First-principles data

CH3 on Ru(10-15) with 1.2 chd nm⁻² preadsorbed, 1.69 nm² cell, chd: 1,3-cyclohexadiene | optB88-vdW//rev-vdW-DF2 (remark: the same calculation in rev-vdW-DF2 missed its lab check on clean surfaces) | adsorption energy, with more negative values meaning stronger binding: -2.39 eV